Simulation summary

substrate-free ZrO2 film 6 cation layers thick, cut parallel to the (001) plane of the monoclinic P21/c crystal, 2×1 cell, bare, doped with 2 N for O and 1 O vacancy per 54 Å² cell, dopants in the middle layers by LDA on r²SCAN+rVV10 geometries (remark: not checked against measurements; the doped film is only metastable) → solution energy (taking up NH3 and giving off H2O) 3.100 eV per N, magnitude of the change on doping in the vacuum-level step 0.13 eV
a free-standing (010) film of 6 cation layers cut from polar orthorhombic (Pca21) Hf0.5Zr0.5O2, polar axis c, Hf and Zr in alternate planes, 2×1 cell, bare, doped with 2 N for O and 1 O vacancy per 53 Å² cell, dopants in the middle layers by one-shot HSE06 on r²SCAN+rVV10 orbitals and geometries (remark: not checked against measurements; the doped film is only metastable; includes a rearrangement of a face) → solution energy (taking up NH3 and giving off H2O) 2.542 eV per N